First-principles data

## NaAsTe2 (C2/c)
HSE06 hybrid DFT results
net magnetic moment: 0.00 μB/atom

## Cs3MgIBr4 (I4/mcm)
r2SCAN meta-GGA results
net magnetic moment: 0.00 μB/atom

## Na2Li2Cu4S5 (I-4m2)
r2SCAN+rVV10 results
net magnetic moment: 0.00 μB/atom

## TlPt2S3 (P-3m1)
HSE06 hybrid DFT results
net magnetic moment: 0.00 μB/atom

## TlNbF6 (R-3)
r2SCAN+rVV10 results
net magnetic moment: 0.00 μB/atom

## Sr3Cd3Sb4 (I-43d)
r2SCAN+rVV10 results
net magnetic moment: 0.00 μB/atom

## TlIrBr6 (R-3)
rev-vdW-DF2 results
net magnetic moment: 0.00 μB/atom

## Sr4Ga3Al3O12Te (P-43n)
r2SCAN meta-GGA results
net magnetic moment: 0.00 μB/atom

## Ca2Sn (P63/mmc)
r2SCAN+rVV10 results
net magnetic moment: 0.00 μB/atom

## LiPtH (P-6m2)
r2SCAN meta-GGA results
net magnetic moment: 0.00 μB/atom

## thortveitite-type Cd2V2O7
r2SCAN meta-GGA results
net magnetic moment: 0.00 μB/atom

## Zn2VN3 (Cmc21)
r2SCAN+rVV10 results
net magnetic moment: 0.00 μB/atom

## Ta3C2 (R-3m)
r2SCAN meta-GGA results
net magnetic moment: 0.00 μB/atom

## Rh3InGeSe2 (R-3m)
r2SCAN meta-GGA results
net magnetic moment: 0.00 μB/atom

## scheelite-type ZrSiO4
r2SCAN meta-GGA results
net magnetic moment: 0.00 μB/atom

## Cs2PdCl4F (Cmmm)
r2SCAN meta-GGA results
net magnetic moment: 0.00 μB/atom

## matlockite-type SrClF (P4/nmm)
r2SCAN+D3 results
net magnetic moment: 0.00 μB/atom

## V3CrP4 (P-6m2)
r2SCAN meta-GGA results
net magnetic moment: 0.00 μB/atom

## RhIr (R-3m)
r2SCAN meta-GGA results
net magnetic moment: 0.00 μB/atom

## Ho2BeO3(CO3) (R32)
r2SCAN meta-GGA results
remark: 4f moments left out
net magnetic moment: 0.00 μB/atom

## Mg2Al2Se5 (P-3m1)
optB86b-vdW results
net magnetic moment: 0.00 μB/atom

## FeIr7 (P4/mmm)
r2SCAN meta-GGA results
net magnetic moment: 0.00 μB/atom

## RbBiMo2O8 (Pccm)
r2SCAN meta-GGA results
net magnetic moment: 0.00 μB/atom

## LuI2Br (P-1)
r2SCAN+rVV10 results
net magnetic moment: 0.00 μB/atom